[LAK] interstitial H in a stack of amorphous Al2O3 between Pt(111) electrodes, 8.7 Å from the electrode's outer plane at interface 1, in the amorphous Al2O3, 9.9×10¹³ per cm² (remark: one site in one model; includes a wider rearrangement of the stack; a lone defect's would differ; run without spin; only one void was searched; not checked against measurements): formation energy at the metal gate Fermi level, chemical potential from H₂ molecules = 0.31 eV
[HSE] O vacancy in a stack of amorphous SiO₂ sandwiched between Ru(0001) electrodes, with an excess of 1.1 O per nm², 10.3 Å from the electrode's outer plane at interface 2, in the amorphous SiO2, at a site bonded to 2 Si, 10.5×10¹³ per cm² (remark: one site in one model; run without spin; not checked against measurements): formation energy at the metal gate Fermi level, chemical potential from O₂ molecules = 5.63 eV, energy change on transferring O from this site to an interstitial site within the gate metal (negative if favorable) = 6.79 eV, segregation energy of this site's O to the nearer interface (negative = segregation favored) = 2.77 eV
[HSE] extra H atom at an interstitial site in an Ru(0001)/a-Al₂O₃/Ru(0001) sandwich, 3.1 Å inside the electrode from interface 1, 10.5×10¹³ per cm² (remark: one site in one model; run without spin; not checked against measurements): formation energy at the metal gate Fermi level, chemical potential from H₂ molecules = 0.20 eV
[HSE] V_O in TiN(001)/m-HfO₂(010)/TiN(001) with 3.7 additional O/nm², 7.0 Å from the electrode's outer plane at interface 2, in the monoclinic HfO2, at a site bonded to 4 Hf, 9.4×10¹³ per cm² (remark: one site in one model; the defect moves or rebonds away from this site; includes another atom's leaving its site; only metastable here; includes a wider rearrangement of the stack; not checked against measurements): formation energy at the metal gate Fermi level, chemical potential from O₂ molecules = 6.39 eV, scavenging reaction energy, this site's O to an inner N site of the electrode with the N pushed interface-ward or into the interface, negative if favorable = 7.42 eV, energy change on transferring O from this site to a pre-existing N vacancy in the gate metal (negative if favorable) = 2.59 eV, segregation energy of this site's O to the nearer interface (negative = segregation favored) = 4.15 eV
[GGA-PBEsol] interstitial H in a stack of monoclinic HfO2(010) between W(110) electrodes with 5.6 more O per nm², 1.3 Å from the electrode's outer plane at interface 1, 9.4×10¹³ per cm² (remark: one site in one model; not checked against measurements): formation energy at the metal gate Fermi level, chemical potential from H₂ molecules = -0.62 eV
[GGA-PBEsol] extra O atom at an interstitial site in an Mo(110)/a-Al₂O₃/Mo(110) sandwich, 3.3 Å inside the electrode from interface 1, 8.9×10¹³ per cm² (remark: one site in one model; not checked against measurements): formation energy at the metal gate Fermi level, chemical potential from O₂ molecules = -0.79 eV
[r²SCAN] V_O in an o-phase Hf₀.₅Zr₀.₅O₂ MIM capacitor (TiN(111) electrodes, 5.6 added O per nm²), 1.5 Å from the electrode's outer plane at interface 1, at a site bonded to 2 Hf + 3 Ti, 6.3×10¹³ per cm² (remark: one site in one model; the defect moves or rebonds away from this site; not checked against measurements): formation energy at the metal gate Fermi level, chemical potential from O₂ molecules = 5.27 eV, energy change on transferring O from this site to an interstitial site within the gate metal (negative if favorable) = 6.40 eV, energy change on transferring O from this site to a pre-existing N vacancy in the gate metal (negative if favorable) = 0.34 eV, segregation energy of this site's O to the nearer interface (negative = segregation favored) = 0.65 eV
[GGA-PBEsol] interstitial H in a TiN(001)/m-ZrO₂(010)/TiN(001) stack, 3.6 Å inside the electrode from interface 2, 9.2×10¹³ per cm² (remark: one site in one model; its own relaxation would lower it; not checked against measurements): formation energy at the metal gate Fermi level, chemical potential from H₂ molecules = 1.89 eV